DFT results

A He interstitial in CaF2-type CoSi2 was studied in DFT (r2SCAN), where its binding energy of a single interstitial He atom equals -2.05 eV, its ΔV_rel(He_i) equals 3.8 Å3 and its ΔM_tot of the cell on adding one He atom equals 0.00 μ_B.
Within DFT (r2SCAN), a He interstitial in Co9Si4B2 (space group I-42m) is found to have a binding energy of a single interstitial He atom of -2.95 eV, a ΔV_rel(He_i) of 5.0 Å3 and a ΔM_tot of the cell on adding one He atom of 0.60 μ_B.
Within DFT (r2SCAN), a He interstitial in Hf3Ge (space group P4_2/n) is found to have a binding energy of a single interstitial He atom of -2.18 eV, a ΔV_rel(He_i) of 5.7 Å3 and a ΔM_tot of the cell on adding one He atom of 0.00 μ_B.
Within DFT (r2SCAN), a He interstitial in La2MgMoO6 (space group P-1) (remark: in a cell of 20 atoms) is found to have a binding energy of a single interstitial He atom of -1.70 eV and a ΔV_rel(He_i) of 5.9 Å3.
Within DFT (r2SCAN), a He interstitial in Zr3C2 (space group R-3m) is found to have a binding energy of a single interstitial He atom of -1.60 eV, a ΔV_rel(He_i) of 3.2 Å3 and a ΔM_tot of the cell on adding one He atom of 1.99 μ_B.
A He interstitial in CuGa5O8 (space group F-43m) was studied in DFT (r2SCAN), where its binding energy of a single interstitial He atom equals -1.39 eV, its ΔV_rel(He_i) equals 3.3 Å3 and its ΔM_tot of the cell on adding one He atom equals 0.12 μ_B.
Interstitial He in luzonite-type In3GaAs4 (space group P-43m) was studied in r²SCAN+rVV10, where its binding energy of a single interstitial He atom equals -0.56 eV, its ΔV_rel(He_i) equals 3.3 Å3 and its ΔM_tot of the cell on adding one He atom equals 0.00 μ_B.
Within DFT (r2SCAN), a He interstitial in Y2Ru2Si2C (space group C2/m) (remark: in a cell of 14 atoms) is found to have a binding energy of a single interstitial He atom of -2.07 eV and a ΔV_rel(He_i) of 5.0 Å3.
Within DFT (r2SCAN), a He interstitial in Bi2Mg4O9 (space group P-3c1) is found to have a binding energy of a single interstitial He atom of -1.02 eV, a ΔV_rel(He_i) of 3.2 Å3 and a ΔM_tot of the cell on adding one He atom of 0.00 μ_B.
A He interstitial in Ni3B (space group Pnma) was studied in DFT (r2SCAN), where its binding energy of a single interstitial He atom equals -4.30 eV, its ΔV_rel(He_i) equals 7.2 Å3 and its ΔM_tot of the cell on adding one He atom equals 0.00 μ_B.
A He interstitial in TaV5C4 (space group C2/m) was studied in DFT (r2SCAN), where its binding energy of a single interstitial He atom equals -2.95 eV, its ΔV_rel(He_i) equals 4.3 Å3 and its ΔM_tot of the cell on adding one He atom equals 0.00 μ_B.
A He interstitial in ZnZr6N4 (space group Cmcm) was studied in DFT (r2SCAN), where its binding energy of a single interstitial He atom equals -2.86 eV, its ΔV_rel(He_i) equals 4.3 Å3 and its ΔM_tot of the cell on adding one He atom equals 0.00 μ_B.
A He interstitial in Mn3Fe2Ge3 (space group P6_3/mcm) was studied in DFT (r2SCAN), where its binding energy of a single interstitial He atom equals -2.57 eV, its ΔV_rel(He_i) equals 12.9 Å3 and its ΔM_tot of the cell on adding one He atom equals 1.29 μ_B.
A He interstitial in BiIn3Te2 (space group I4/mmm) was studied in r²SCAN+rVV10, where its binding energy of a single interstitial He atom equals -0.95 eV, its ΔV_rel(He_i) equals 9.3 Å3 and its ΔM_tot of the cell on adding one He atom equals 0.00 μ_B.
Interstitial He in Au2O3 (space group Fdd2) was studied in DFT (r2SCAN) (remark: in a cell of 20 atoms), where its binding energy of a single interstitial He atom equals -0.99 eV and its ΔV_rel(He_i) equals 6.8 Å3.